ZrTiSi2O8 (C222) by PBEsol => lowest optical phonon frequency at Γ (imaginary shown as negative) 119.7 cm-1, lattice thermal conductivity (κxx + κyy + κzz)/3 at room temperature 6.908 W m⁻¹ K⁻¹, isotropic average of the lattice thermal conductivity tensor at room temperature in the absence of isotopic disorder 6.931 W m⁻¹ K⁻¹